1. Cu2PtPd in No. 123: DFT-r2SCAN ρ_calc 13.37 g/cm³, average distance from each atom to its closest neighbor 2.586 Å, avg. distance from Pd to its 8 NNs 2.586 Å, avg. distance from Pt to its 8 NNs 2.586 Å
2. Au3Ag5O8 in No. 2: DFT-r2SCAN ρ_calc 8.625 g/cm³, average distance from each atom to its closest neighbor 2.012 Å, lattice constant a 6.618 Å, lattice parameter b 6.700 Å, c 6.907 Å, avg. distance from Au to its 2 NNs 1.998 Å
3. Al2Nd2SiGe3 in No. 156: DFT-PBEsol ρ_calc 5.827 g/cm³, average distance from each atom to its closest neighbor 2.628 Å, lattice constant a 4.178 Å, c 11.09 Å, avg. distance from Si to its 3 NNs 2.459 Å, avg. distance from Ge to its 3 NNs 2.500 Å
4. Ni2VTiGe4 in No. 139: DFT-r2SCAN ρ_calc 7.725 g/cm³, average distance from each atom to its closest neighbor 2.635 Å, lattice constant a 5.588 Å, c 6.977 Å, avg. distance from Ge to its 12 NNs 2.688 Å
5. SnCu2SiF12 in No. 2: DFT-HSE06 ρ_calc 4.058 g/cm³, average distance from each atom to its closest neighbor 1.828 Å, lattice constant a 5.117 Å, lattice parameter b 5.384 Å, c 7.471 Å, avg. distance from Si to its 6 NNs 1.702 Å
6. In3MgCa2Sr2 in No. 160: DFT-r2SCAN ρ_calc 4.138 g/cm³, average distance from each atom to its closest neighbor 3.396 Å, lattice constant a 5.614 Å, c 27.53 Å, avg. distance from Sr to its 8 NNs 3.441 Å, avg. distance from Ca to its 8 NNs 3.441 Å
7. Zn2Pt4SiGe in No. 6: DFT-r2SCAN ρ_calc 12.91 g/cm³, average distance from each atom to its closest neighbor 2.491 Å, avg. distance from Si to its 6 NNs 2.459 Å, avg. distance from Ge to its 6 NNs 2.486 Å
8. Ta3NbZn12 in P-6m2: DFT-r2SCAN ρ_calc 9.519 g/cm³, average distance from each atom to its closest neighbor 2.712 Å, lattice constant a 5.683 Å, c 8.859 Å, avg. distance from Ta to its 12 NNs 2.843 Å, avg. distance from Nb to its 12 NNs 2.844 Å
9. CdMg5YLa in No. 123: DFT-r2SCAN ρ_calc 3.878 g/cm³, average distance from each atom to its closest neighbor 3.156 Å, lattice constant a 5.173 Å, c 7.389 Å, avg. distance from Cd to its 8 NNs 3.134 Å, avg. distance from Mg to its 8 NNs 3.188 Å
10. Ni3Pt3TiHf in No. 69: DFT-r2SCAN ρ_calc 14.78 g/cm³, average distance from each atom to its closest neighbor 2.636 Å, lattice constant a 7.570 Å, lattice parameter b 7.707 Å, c 15.22 Å, avg. distance from Ti to its 12 NNs 2.688 Å
11. In5AlCo8Mn2 in No. 10: DFT-r2SCAN ρ_calc 8.863 g/cm³, average distance from each atom to its closest neighbor 2.571 Å, lattice constant a 7.404 Å, lattice parameter b 4.271 Å, c 7.429 Å, conventional unit-cell parameter β 109.4 deg
12. TiV5Pd3 in Fmm2: DFT-r2SCAN ρ_calc 8.044 g/cm³, average distance from each atom to its closest neighbor 2.549 Å, lattice constant a 4.337 Å, lattice parameter b 12.95 Å, c 9.141 Å, avg. distance from Ti to its 14 NNs 2.821 Å
13. Au2Ni4Zr3Hf in No. 38: DFT-r2SCAN ρ_calc 11.14 g/cm³, average distance from each atom to its closest neighbor 2.568 Å, lattice constant a 3.310 Å, lattice parameter b 9.871 Å, c 9.863 Å, avg. distance from Hf to its 6 NNs 2.638 Å
14. NiPt2Zr3Ge3 in No. 44: DFT-HSE06 ρ_calc 9.378 g/cm³, average distance from each atom to its closest neighbor 2.578 Å, lattice constant a 4.278 Å, lattice parameter b 12.82 Å, c 6.071 Å, avg. distance from Zr to its 10 NNs 2.866 Å
15. NbTaCu3O8 in No. 1: DFT-HSE06 (remark: not the ground state) ρ_calc 6.500 g/cm³, average distance from each atom to its closest neighbor 1.903 Å, lattice constant a 5.197 Å, lattice parameter b 5.442 Å, c 6.075 Å, avg. distance from Nb to its 6 NNs 2.009 Å
16. Pt3S3TeSe2 in Cm: r2SCAN+D3(BJ) ρ_calc 8.556 g/cm³, average distance from each atom to its closest neighbor 2.443 Å, lattice constant a 12.28 Å, lattice parameter b 3.684 Å, c 8.423 Å, conventional unit-cell parameter β 100.0 deg